Simulation summary

| Compound | Space group | Case | Theory | Result |
|---|---|---|---|---|
| zincblende aluminum phosphide | - | B substituting for P (BP) | r2SCAN | Bader charge of the B atom (defect charge +1) -1.68 e |
| ordered AlSb0.5As0.5 | P-4m2 | B substituting for Sb (BSb), ordered alloy | r2SCAN+rVV10 | Bader charge of the B atom (defect charge -1) -2.73 e; Bader charge of the B atom (defect charge -2) -2.98 e |